compound	system	method	remark	initial-state Zn 1s binding-energy shift (relative to its element's mean in the defect-free film) [eV]	initial-state Zn 1s binding-energy shift (relative to the same atom without the defect) [eV]
underdense amorphous InGaZnO₄ of density 5.53 g/cm³	Zn atom (bonded to 5 O; 2.62 Å from the defect) at interstitial H (charge -1; as H on metal; nearest metals Zn at 1.6 Å, Zn at 2.0 Å, Zn at 2.6 Å, Ga at 3.1 Å and Ga at 3.2 Å)	r2SCAN	not checked against measurements; a learned potential made the glass; usually not the lowest form at this charge; without the cell's charged background, about 0.2 eV higher per unit of positive charge; with the core hole its sign may differ	-0.71	0.01
non-crystalline In–Ga–Zn oxide with [In]:[Ga]:[Zn] = 1:1:2	Zn atom (bonded to 4 O; 3.72 Å from the defect) at interstitial H (charge -1; as a hydroxyl; nearest metals Zn at 2.4 Å, Zn at 2.5 Å, Zn at 2.6 Å, In at 2.8 Å and Zn at 3.1 Å)	r2SCAN	not checked against measurements; a learned potential made the glass; it may ionize in a larger cell; metals trap two of the electrons, and in HSE06 such forms are almost never as stable as charge +1; without the cell's charged background, about 0.2 eV higher per unit of positive charge; with the core hole its sign may differ	-0.13	0.11
non-crystalline In–Ga–Zn oxide with [In]:[Ga]:[Zn] = 2:1:1	Zn atom (neighbours O at 1.92, 1.96, 1.99 and 2.20 Å; H at 1.69 Å; nearest metal Zn at 2.73 Å; 1.69 Å from the defect) at interstitial H (charge -1; as H on metal; nearest metals Zn at 1.7 Å, In at 1.9 Å, In at 2.6 Å, Zn at 2.7 Å and In at 3.0 Å)	r2SCAN	not checked against measurements; a learned potential made the glass; usually not the lowest form at this charge; without the cell's charged background, about 0.2 eV higher per unit of positive charge; with the core hole its sign may differ	0.11	0.10
amorphous In-Zn-O with In:Zn = 1:2	Zn atom (bonded to 5 O; 2.85 Å from the defect) at an O vacancy holding one H (charge -1; as H on metal; the missing O was bonded to 4 In; nearest metals In at 1.9 Å, In at 2.2 Å, In at 2.3 Å, In at 2.7 Å and Zn at 2.9 Å)	r2SCAN	not checked against measurements; a learned potential made the glass; it may ionize in a larger cell; metals trap two of the electrons, and in HSE06 such forms are almost never as stable as charge +1; without the cell's charged background, about 0.2 eV higher per unit of positive charge; with the core hole its sign may differ	-0.12	0.01
non-crystalline In–Ga–Zn oxide with [In]:[Ga]:[Zn] = 1:3:6	Zn atom (bonded to 4 O; 3.33 Å from the defect) at interstitial H (charge -1; as H on metal; nearest metals Zn at 1.7 Å, In at 1.8 Å, In at 2.7 Å, Zn at 3.3 Å and In at 3.4 Å)	r2SCAN	not checked against measurements; a learned potential made the glass; usually not the lowest form at this charge; without the cell's charged background, about 0.2 eV higher per unit of positive charge; with the core hole its sign may differ	-0.28	0.03
amorphous In-Ga-Zn oxide (In:Ga:Zn = 5:1:3)	Zn atom (bonded to 5 O; 3.75 Å from the defect) at an O vacancy (charge +2; the missing O was bonded to 3 In; nearest metals In at 2.3 Å, In at 2.6 Å, In at 2.6 Å, Zn at 2.9 Å and In at 2.9 Å)	r2SCAN	not checked against measurements; a learned potential made the glass; without the cell's charged background, about 0.2 eV higher per unit of positive charge; with the core hole its sign may differ	0.18	0.20
non-crystalline In–Ga–Zn oxide with [In]:[Ga]:[Zn] = 1:1:4	Zn atom (bonded to 4 O; 2.68 Å from the defect) at interstitial H (charge -1; as H on metal; nearest metals Zn at 1.7 Å, Zn at 1.8 Å, Zn at 2.2 Å, Zn at 2.7 Å and Zn at 2.9 Å)	r2SCAN	not checked against measurements; a learned potential made the glass; usually not the lowest form at this charge; without the cell's charged background, about 0.2 eV higher per unit of positive charge; with the core hole its sign may differ	0.22	-0.06
non-crystalline In–Ga–Zn oxide with [In]:[Ga]:[Zn] = 1:3:2	Zn atom (with a share of the trapped electrons; neighbours O at 1.96, 2.00 and 2.04 Å; nearest metal Ga at 2.46 Å; 1.52 Å from the defect) at an O vacancy (charge 0; the missing O was bonded to 1 In, 1 Ga and 2 Zn; nearest metals Ga at 1.5 Å, Zn at 1.5 Å, Zn at 2.3 Å, In at 2.7 Å and Ga at 3.4 Å)	r2SCAN	not checked against measurements; a learned potential made the glass; with the core hole its sign may differ	0.58	0.81
non-crystalline In–Ga–Zn oxide with [In]:[Ga]:[Zn] = 2:1:3	Zn atom (bonded to 4 O; 3.65 Å from the defect) at an O vacancy holding one H (charge +1; as H on metal; the missing O was bonded to 2 In, 1 Ga and 1 Zn; nearest metals In at 2.1 Å, In at 2.3 Å, Ga at 2.3 Å, Zn at 3.0 Å and Zn at 3.4 Å)	r2SCAN	not checked against measurements; a learned potential made the glass; without the cell's charged background, about 0.2 eV higher per unit of positive charge; with the core hole its sign may differ	0.33	0.10
amorphous In-Ga-Zn oxide (In:Ga:Zn = 2:1:2)	Zn atom (bonded to 4 O; 3.86 Å from the defect) at an O vacancy holding one H (charge -1; as H on metal; the missing O was bonded to 3 In and 1 Ga; nearest metals Ga at 1.6 Å, In at 2.2 Å, In at 2.4 Å, In at 2.5 Å and Ga at 3.4 Å)	r2SCAN	not checked against measurements; a learned potential made the glass; the structure isn't a minimum in HSE06; it may ionize in a larger cell; metals trap two of the electrons, and in HSE06 such forms are almost never as stable as charge +1; without the cell's charged background, about 0.2 eV higher per unit of positive charge; with the core hole its sign may differ	0.19	-0.15
amorphous In-Zn-O with In:Zn = 1:3	Zn atom (bonded to 4 O; 2.50 Å from the defect) at interstitial H (charge +1; as a hydroxyl; nearest metals Zn at 2.4 Å, Zn at 2.5 Å, Zn at 2.6 Å, In at 2.7 Å and Zn at 2.8 Å)	r2SCAN	not checked against measurements; a learned potential made the glass; includes a lasting rearrangement of the glass; without the cell's charged background, about 0.2 eV higher per unit of positive charge; with the core hole its sign may differ	-0.03	0.28
non-crystalline In–Ga–Zn oxide with [In]:[Ga]:[Zn] = 10:1:1	Zn atom (bonded to 4 O; 3.88 Å from the defect) at an O vacancy (charge +2; the missing O was bonded to 3 In; nearest metals In at 1.9 Å, In at 2.2 Å, In at 2.6 Å, In at 3.5 Å and In at 3.7 Å)	r2SCAN	not checked against measurements; a learned potential made the glass; the structure isn't a minimum in HSE06; includes a lasting rearrangement of the glass; without the cell's charged background, about 0.2 eV higher per unit of positive charge; with the core hole its sign may differ	-0.71	-0.42